Simulation summary

AlB4P5 (Imm2, No. 44) | MACE-MPA-0 (machine-learned potential) | bulk modulus 107 GPa
CsRb3Pd2H8 (P-4, No. 81), at 2 GPa | HSEsol | calculated band gap 4.23 eV
CrRh5 (P4/mmm, No. 123), [100] axis strained uniaxially by +1.2% | PET-OMat-S (machine-learned potential) | energy relative to the unstrained cell 2.258 meV/atom | uniaxial stress, positive in tension 4.341 GPa
CoNi4Cu3 (Cmmm, No. 65) | EAM (force field) | shear modulus (Hill average) 75.29 GPa | Young's modulus (Hill average) 195.0 GPa | Poisson's ratio (Hill average) 0.295 | longitudinal speed of sound in a polycrystal 5.385 km/s | transverse speed of sound in a polycrystal 2.904 km/s | elastic Debye temperature 430.6 K
Hf3VO8 (Pm, No. 6) | PET-OMat-S (machine-learned potential) (remark: doubtful) | volume 19.8 Å³ per atom
Tl4F3Br (Pmmm) | DFT-LDA (remark: doubtful: it includes the strain energy of another functional's geometry) | formation energy -1.37 eV per atom
PdGe (F-43m, No. 216) | HSE06 hybrid DFT | calculated band gap 0.00 eV
KGdTe2 (R-3m, No. 166) | DFT (PBEsol) | elastic constant C44 19.54 GPa | largest spin moment on one atom 6.926 μB | Poisson's ratio (Hill average) 0.251 | longitudinal speed of sound in a polycrystal 3.107 km/s | transverse speed of sound in a polycrystal 1.791 km/s | elastic Debye temperature 181.2 K
Ca8Pd (Fm-3m) | HSE06 hybrid DFT | lowest optical phonon at the zone centre (negative if imaginary) 64.57 cm⁻¹
MgGa2Te4 (Ama2) | revTPSS | volume 32.4 Å³ per atom
YAgS2 (C2/m) | HSE06 hybrid DFT | calculated band gap 3.07 eV
SrCa4O5 (C2/m, No. 12) | r2SCAN meta-GGA | calculated smallest direct gap 4.386 eV
Fe2Au3Ge (P63/mmc) | r²SCAN-L | calculated band gap 0.00 eV
Nb3WSi2C6 (P3m1, No. 156) | MACE-MPA-0 (machine-learned potential) | volume 12.7 Å³ per atom
Rb2CaSe2O8 (R-3m, No. 166) | vdW-DF-C09 (remark: doubtful) | hole mass (harmonic mean over directions) 8.486 m_e
Fe2Mg2OTe3 (P-4m2, No. 115), ↑↑↓↓ spin order | DFT (PBEsol) | largest spin moment on one atom 2.819 μB | energy relative to the parallel start -108.3 meV per Fe atom | density of states within about 0.4 eV of the Fermi level 0.827 states/eV per atom
NbRuN (P4/nmm, No. 129) | MACE-MPA-0 (machine-learned potential) (remark: without LO-TO splitting) | highest zone-center phonon frequency 445 cm⁻¹
VMo2Mn6Si3 (C2/m, No. 12) | r2SCAN meta-GGA | density of states within about 0.4 eV of the Fermi level 0.692 states/eV per atom
IrNiCu3Al5 (P4mm) | DFT (PBEsol) | density of states within about 0.2 eV of the Fermi level 0.303 states/eV per atom | elastic constant C12 135.8 GPa | elastic constant C44 110.8 GPa
SrTi2HfO6 (P4/mmm), at 2 GPa | r2SCAN meta-GGA | change in volume -0.990 %
Y4TiN5 (I4/m, No. 87) | PET-MAD-S 1.6 (machine-learned potential) | volume 13.7 Å³ per atom
Hf7Co6 (R-3m, No. 166) | MACE-MPA-0 (machine-learned potential) | lowest optical phonon at the zone centre (negative if imaginary) 40.65 cm⁻¹
C6N6O3 (P21, No. 4), at 4 GPa | HSE06+D3 (remark: doubtful: it relaxed to a cell whose proportions differ from the given one's by over 8%) | calculated smallest direct gap 3.939 eV
C6H6O4 (P21, No. 4), at 4 GPa | rVV10 | mean electron effective mass 1.87 electron masses